The reaction O-H* + SiMe3(OMe) → O-SiMe3* + MeOH (SiMe3(OMe) = methoxytrimethylsilane) on methylated amorphous SiO2 with 2.8 Si-CH3/nm² and 1.4 OH/nm² (model of SiOCH) (cell footprint 1.45 nm², gas pressure set to 10 Pa) was studied in transition-state theory on optB88-vdW//r²SCAN+rVV10 (remark: r2SCAN+rVV10 missed its lab check on sticking probabilities; one patch of a glass that a learned potential made; the slab may have a lower form), where its Arrhenius parameter E_a for the rate constant from the adsorbed state at 250 °C equals 1.40 eV, its log10 k_fwd (k_fwd in s⁻¹, adsorbed reactant) at 250 °C equals -1.7, its log10 of the reverse rate constant in s⁻¹ at 250 °C equals -2.0 and its log10 of the reactive sticking probability at 250 °C equals -10.5.